DFT results

* ordered Ga0.625Al0.375As [P3m1]: DFT (PBE) a-axis lattice constant 4.060 Å, c lattice constant 26.71 Å